DFT results

compound; space group; theory; D(E) averaged from about 0.2 eV below to about 0.2 eV above EF [states/eV per atom]; mean carrier speed at the Fermi energy [10⁵ m/s]; direction-averaged Drude plasma frequency [eV]; Drude ħω_p (ab-plane component) [eV]; intraband plasma frequency ωp (E ∥ c) [eV]; direction-averaged ρλ [10⁻¹⁶ Ω m²]
tungsten monophosphide (WP); I41md; DFT (r2SCAN); 0.505; 4.959; 5.079; 4.937; 5.351; 10.47